Simulation summary

When a Ru atom (bonded to 8 C) of intact adsorbed RuCpEt(CO)2 on Mo(110), with half a layer of O in threefold hollows (2×1) (coverage 0.89 per nm²) is calculated with r²SCAN+rVV10, the minimum bond distance r$_{min}$(Ru–C) is 1.89 Å, the longest Ru–C bond length is 2.34 Å and the height above the topmost non-hydrogen atom of the adsorbate-free surface is 1.8 Å.